Computed values

diffusion of the Co self-interstitial along the coincidence interface of Si-terminated CoSi2(111) with β-Si3N4(0001) (matched at 4:1 surface cells, rotated by 0°, Si3N4 strained by -1.2% and -1.2%) was studied in RPBE (remark: the same calculation in r2SCAN missed its lab check; an idealized interface; not relaxed in its magnetic state), where its defect segregation energy with respect to bulk CoSi2 (negative = bound) equals 0.20 eV. diffusion of the Co vacancy along the coincidence interface of Si-terminated CoSi2(111) with bcc Ta(110) (matched at 5:8 surface cells, rotated by 24.7°, Ta strained by 0.5% and -1.5%) was studied in r2SCAN (remark: this method missed its lab check; an idealized interface), where its defect segregation energy with respect to bulk CoSi2 (negative = bound) equals -1.08 eV. Within RPBE, diffusion of the Si self-interstitial along the coincidence interface of Si-terminated CoSi2(111) with Ta-terminated WC-type TaN(0001) (7:12 surface unit cells, twist angle 10.9°, in-plane strain in TaN of -2.2% and -2.2%) (remark: the same calculation in r2SCAN missed its lab check; an idealized interface; may depend on the cell's width; the defect's lowest form includes an antisite, and might come apart) is found to have a defect segregation energy with respect to bulk CoSi2 (negative = bound) of -0.94 eV. diffusion of the Si vacancy along the coincidence interface of Si-terminated CoSi2(111) with Ru(0001) (matched at 7:13 surface cells, rotated by 5.2°, Ru strained by 2% and 2%) was studied in PBEsol (remark: the same calculation in r2SCAN missed its lab check; an idealized interface), where its defect segregation energy with respect to bulk CoSi2 (negative = bound) equals -0.60 eV. diffusion of the Co vacancy along the coincidence interface of Si-terminated CoSi2(111) with two sheets of graphene (3:7 surface unit cell match, twist angle 10.9°, graphene strain 0.1% and 0.1%) was studied in rev-vdW-DF2 (remark: the same calculation in r2SCAN missed its lab check; an idealized interface), where its defect segregation energy with respect to bulk CoSi2 (negative = bound) equals -0.29 eV.